formula & space group & system & theory & remark & result \\
\hline
bare Ir(111) surface & - & F atom (bonded to Ir of the surface; one of 2 alike) of reacted XeF2 (split into Xe (on Ir) and 2 × F (on Ir)), at a coverage of 0.98/nm² & r²SCAN+rVV10 & other products may be lower & d(F–Ir_surf) 1.94 angstrom; height h above the top non-H atom of the adsorbate-free slab 2.0 angstrom \\
Y,Ta-codoped polar orthorhombic HfO2 (Pca2₁) with 12.5% Y and 12.5% Ta on the cation sites & - & zero stress, one Hf24Y4Ta4O64 special quasirandom structure (SQS) & r²SCAN+rVV10 & not checked against measurements & calculated band-gap energy (counting any defect levels) 4.10 eV \\
pristine Cu(111) & - & reaction HfCl4 → HfCl3* + Cl* at a full inhibitor layer of ethanol (bound by EtOH → C2H5O* + ½ H2; 4.7 per nm²), in-plane cell area 1.48 nm² & rev-vdW-DF2//r²SCAN+rVV10 & not checked against measurements; includes a rearrangement of the surface; the inhibitors move aside, over an unknown barrier; the top may be a constrained point on the way into the layer & ΔE‡ relative to the separated reactants 0.18 eV; increase in TS energy caused by the inhibitor, relative to the uninhibited surface, each at its best site 0.82 eV \\
amorphous indium gallium zinc oxide with an atomic ratio of In:Ga:Zn = 4:2:3 & - & O atom (neighbours Ga at 1.90 Å (which has 3 O), In at 2.07 Å (5 O), In at 2.33 Å (6 O), In at 2.40 Å (5 O); 2.42 Å from the defect) at an O vacancy (charge 0; the missing O was bonded to 2 In and 1 Ga; nearest metals Ga at 1.6 Å, In at 1.8 Å, In at 1.9 Å, In at 3.1 Å and Ga at 3.3 Å) & HSE06 ΔSCF on r²SCAN geometries & not checked against measurements; a learned potential made the glass & O 1s XPS binding energy shift vs. the mean over O atoms in the defect-free film 0.34 eV \\
BHI2 on the (110) surface of molybdenum & - & - & rev-vdW-DF2 & this method missed its lab check on binding energies; some starts fell apart, so it may be short-lived & Gibbs adsorption energy within the harmonic approximation at 200 °C and 10 Pa -0.12 eV; Gibbs adsorption energy within the harmonic approximation at 300 °C and 10 Pa 0.14 eV; Gibbs adsorption energy within the harmonic approximation at 400 °C and 10 Pa 0.39 eV \\
polar dissociation of an isolated CrO2(OH)2 molecule to CrO2(OH)⁺ and OH⁻ by electron impact & - & - & CCSD(T)//ωB97X-D3(BJ) & not checked against measurements; some of this molecule's thresholds have a large triples correction & thermochemical onset at 0 K 11.88 eV \\
CHCHCHC on the (0001) surface of cobalt & - & - & rev-vdW-DF2 & - & net Bader charge of the adsorbate -0.96 e; ΔΦ upon adsorption (1 adsorbate per 0.85 nm²) -0.60 eV; highest harmonic vibrational frequency of the adsorbate 3060 cm⁻¹ \\
gas-phase ion-pair formation e⁻ + AlH3(NCMe) → AlH3⁻ + MeCN⁺ + e⁻ & - & NCMe: acetonitrile & r²SCAN-D4//ωB97X-D3(BJ) & not checked against measurements & thermochemical onset at 0 K 12.08 eV \\
trisilicon tetranitride (Si3N4) & No. 176 & β-Si3N4 prototype, balanced biaxial tensile strain in (10-10), Poisson relaxation allowed along the normal & HSE06 on r²SCAN geometries & on a coarse k-mesh that may miss the band edges & bandgap at the r2SCAN peak stress 3.00 eV \\
beta-gallium sesquioxide & - & carbon in an interstitial position (C_i), net spin moment: 0 μB for charge +4, 1 μB for charge +3 & HISS & one charge is never the lowest (negative U); the host also self-traps holes; from an extrapolated curve; such barriers missed their lab check, and real ones can be far lower & Eb (Marcus), hole capture, q = +3 0.14 eV \\
a-InGaZnO4 at a low density of 5.24 g/cm³ & - & H atom (neighbours In at 1.92 Å (which has 5 O), In at 2.17 Å (5 O); nearest O at 2.53 and 2.60 Å) at an O vacancy holding two H (charge 0; as two H on metals; the missing O was bonded to 2 In and 2 Zn; nearest metals Zn at 2.1 Å, In at 2.2 Å, Zn at 2.6 Å, In at 3.2 Å and Ga at 3.4 Å) & DFT (r2SCAN) & such values missed their lab check, which had only other elements; a learned potential made the glass; includes a lasting rearrangement of the glass & nuclear quadrupole coupling constant C_Q of ²H 0.032 MHz; EFG asymmetry parameter η 0.59 \\
tetragonal P42/nmc ZrO2 with Ba substituting 3.12% of the cation sites and charge-compensating vacancies on 1.56% of the O sites & - & polar-phase (111) in-plane lattice, ε∥ = -3%, this phase in its lowest-energy epitaxial orientation, single quasirandom Zr31BaO63 supercell & DFT (r2SCAN) & not checked against measurements; the tetragonal cell is distorted, and is tetragonal only on average & ε∞ (mean) 4.88 \\
the gas-phase reaction Mo(NEt2)6 → Mo(NHEt)(NEt2)5 + C2H4 & - & - & ωB97M-V//PBE0-D3(BJ) & not checked against measurements; a species has a lower, rearranged form & ΔrH(298 K) 41.3 kJ/mol; ΔG_rxn at 298 K and 1 bar -15 kJ/mol; ΔG_rxn at 500 K and 1 bar -54 kJ/mol; ΔG_rxn at 700 K and 1 bar -91 kJ/mol \\
the gas-phase dissociative ionization e⁻ + OsO2F2 → OsOF2 + O⁺ + 2 e⁻ & - & - & CCSD(T)//ωB97X-D3(BJ) & not checked against measurements; some of this molecule's thresholds have a large triples correction & thermochemical onset at 0 K 18.18 eV \\
H-covered InP(001)-2×2 & - & neutral Al atom on In's site, one H on each dimer, 1.39 nm² cell & HSE06-D3(BJ)//r²SCAN+rVV10 & r2SCAN+rVV10 missed its lab check & segregation energy from the tenth atomic layer to the second atomic layer (negative if favourable) 0.12 eV; segregation energy from the tenth atomic layer to the fourth atomic layer (negative if favourable) -0.21 eV; segregation energy from the tenth atomic layer to the sixth atomic layer (negative if favourable) 0.00 eV; segregation energy from the tenth atomic layer to the eighth atomic layer (negative if favourable) -0.06 eV \\
silicon (100) surface in the 2×1 reconstruction with one fluorine atom bonded to each dimer atom & - & Hf atom (bonded to 4 Cl, and to F of the surface) of intact adsorbed HfCl4, at a coverage of 0.85/nm² & r²SCAN on r²SCAN+rVV10 geometries & at best metastable, as a reacted form is lower & initial-state Bader charge of Hf (no core hole) 2.36 e \\